Simulation summary

PBEsol+U run on SrFeF6 (R-3, #148) (remark: doubtful: the average over energy may be far from the value at the Fermi level itself, and can even change the other way) finished: electronic DOS in a window of about ±0.2 eV centered on the Fermi energy = 0.638 states/eV per atom
r²SCAN+rVV10 run on In2Se (diindium selenide) (P-3m1, #164) finished: electronic DOS in a window of about ±0.2 eV centered on the Fermi energy = 0.290 states/eV per atom, ⟨v_F⟩ = 8.539 10⁵ m/s
DFT-HSE06 run on Cu3Ge (tricopper germanide) (Pm-3m, #221) finished: electronic DOS in a window of about ±0.2 eV centered on the Fermi energy = 0.231 states/eV per atom, ⟨v_F⟩ = 12.97 10⁵ m/s
r²SCAN+rVV10 run on V4C3 (C2/m) finished: electronic DOS in a window of about ±0.2 eV centered on the Fermi energy = 0.551 states/eV per atom
DFT (LDA) run on NiCu2Al3 (Cmmm, #65), lattice parameters set to PtCu2Al3 values finished: electronic DOS in a window of about ±0.2 eV centered on the Fermi energy = 0.276 states/eV per atom
DFT (LDA) run on SnSi4Ge2C (Pm), +2% biaxial strain in the (001) plane, other dimensions held finished: electronic DOS in a window of about ±0.2 eV centered on the Fermi energy = 0.108 states/eV per atom, total energy per atom referenced to zero strain = 9.432 meV/atom, half-trace of the in-plane stress tensor (compression negative) = 3.980 GPa
HISS run on Mg2PtAg (Pmmm) finished: electronic DOS in a window of about ±0.2 eV centered on the Fermi energy = 0.230 states/eV per atom, ⟨v_F⟩ = 11.24 10⁵ m/s
AM05 run on Ag2AuIn (P4/mmm, #123) finished: electronic DOS in a window of about ±0.2 eV centered on the Fermi energy = 0.284 states/eV per atom, ⟨v_F⟩ = 12.23 10⁵ m/s
DFT-PBEsol run on NbRu2Cu (P4/mmm, #123) finished: electronic DOS in a window of about ±0.2 eV centered on the Fermi energy = 1.001 states/eV per atom, ⟨v_F⟩ = 3.190 10⁵ m/s, Hill-averaged shear modulus G_H = 110.3 GPa, E_VRH = 289.7 GPa, C11 = 373.9 GPa, C12 = 171.1 GPa
DFT-PBEsol run on Ir3PtGa4 (P4/mmm) finished: electronic DOS in a window of about ±0.2 eV centered on the Fermi energy = 0.243 states/eV per atom, Hill-averaged shear modulus G_H = 59.60 GPa, E_VRH = 164.5 GPa, C11 = 388.4 GPa, C12 = 110.9 GPa, C13 = 195.3 GPa
DFT-HSE06 run on Co2FeZn (P4/mmm, #123) (remark: doubtful: it relaxed to a cell whose proportions differ from the given one's by over 8%) finished: electronic DOS in a window of about ±0.2 eV centered on the Fermi energy = 0.275 states/eV per atom, electron spin polarization in an energy window around E_F = -12.53 %, Hill-averaged shear modulus G_H = 57.00 GPa, E_VRH = 148.9 GPa, C11 = 273.9 GPa, C12 = -13.00 GPa
MS-PBEl run on D03 Cu3Al, [111] axis strained uniaxially by -0.75% finished: electronic DOS in a window of about ±0.2 eV centered on the Fermi energy = 0.261 states/eV per atom, ⟨v_F⟩ = 11.94 10⁵ m/s, total energy per atom referenced to zero strain = 0.947 meV/atom, uniaxial stress (+ tensile, − compressive) = -2.235 GPa
DFT-r2SCAN run on Co2C (dicobalt carbide) (Pnnm, #58) finished: electronic DOS in a window of about ±0.2 eV centered on the Fermi energy = 0.889 states/eV per atom, direction-averaged Drude plasma frequency = 3.698 eV, directionally averaged resistivity–mean free path product = 9.470 10⁻¹⁶ Ω m²
r²SCAN+rVV10 run on Sr2Zn2In2GaSn3 (C2) finished: electronic DOS in a window of about ±0.2 eV centered on the Fermi energy = 0.255 states/eV per atom
MN12-L run on LaAuAl (P-62m, #189), lattice parameters set to LaNiAl values (remark: doubtful) finished: electronic DOS in a window of about ±0.2 eV centered on the Fermi energy = 0.344 states/eV per atom
DFT-r2SCAN run on Sn2GePb5 (Pm, #6), under biaxial strain of +3% in the (001) plane finished: electronic DOS in a window of about ±0.2 eV centered on the Fermi energy = 0.224 states/eV per atom, half-trace of the in-plane stress tensor (compression negative) = 1.813 GPa